Crystal; Symmetry; System; Functional; Remark; Result
WVNbTa; F-43m; (110)-oriented surface, 6.7 Å thick; r2SCAN+SOC; -; surface energy 2.75 J/m²
GaRu₂La₅; Fmmm; Lu(La) center (site 1 of 3), 1 in every 20 substituted; HSE06; -; substitution energy -0.24 eV
RhF₃; Fd-3m; V(F) (q = 0) center, simulation box of 32 atoms; LDA; doubtful: the moment doesn't fit the electron count, so bands are partly filled on this k-mesh; "net spin moment of the cell 0.539 μB; largest spin moment on one atom 0.183 μB"
NaCl-type LaSb; -; V(Sb) (q = 0) center, antimony-rich, 32 atoms/cell; PBEsol; -; formation energy 3.08 eV
Zn₂Ag₃Sc; P6₃/mmc; (10-10)-oriented surface, 7.7 Å thick; r2SCAN+D3(BJ)-ATM; -; work function 4.22 eV
TaNa₂CsSeS₃; Cm; -; r2SCAN; -; energy of mixing from CsNa2TaS4 and CsNa2TaSe4 in the I-42m structure -1.056 meV/atom
SnIn₂Br₂I₂; P-1; Brᵢ (q = 0) center, 35-atom simulation cell, with respect to the elemental phases; r2SCAN; doubtful: it includes the strain energy of another functional's geometry; formation energy -0.33 eV
RuLaGe; P4/nmm; (100)-oriented surface, 8.6 Å thick; LDA; doubtful: it includes the strain energy of another functional's geometry; surface energy 1.35 J/m²
Mg5Au6Ga; Immm; (001) surface, 13.9 Å film; PBEsol; -; density of states within about 0.2 eV of the Fermi level 0.299 states/eV per atom
IrFeLaSi₂; I-4m2; -; r2SCAN; -; "lattice constant a 4.099 Å; lattice constant c 10.14 Å"
Y₂CaTe₃; P-3m1; (11-20)-oriented surface, 8.7 Å thick; r2SCAN; -; surface energy 0.73 J/m²
Sn₂Ir; Fm-3m; Nb(Sn) center, 1 in every 16 substituted; BLYP; -; density of states within about 0.4 eV of the Fermi level 0.421 states/eV per atom
Ga₁₂Mn; Im-3; -; HSE12s; -; net magnetic moment 0.26 μB per atom
Ca5Ir3O12 (calcium iridium oxide); P-62m; substitutional Bi impurity at the Ir site, substituted fraction x = 1/6; r2SCAN; -; density of states within about 0.4 eV of the Fermi level 0.472 states/eV per atom
BiAu₂Sr₂; Cmmm; (110)-oriented surface, 9.0 Å thick; HSE06; doubtful; work function 2.54 eV
IrRhSrGe₂; I-4m2; -; HSEsol; -; density of states within about 0.4 eV of the Fermi level 0.224 states/eV per atom